DFT results

| Formula | Symmetry | Method | Remark | Result | experimental value |
|---|---|---|---|---|---|
| Zr10Sn7 | No. 162 | SCAN | doubtful: it includes the strain energy of another functional's geometry | formation energy per atom -0.69 eV per atom | - |
| Mo | No. 229 | DFT-PBE | - | bulk modulus B_0 264 GPa | bulk modulus = 267 GPa |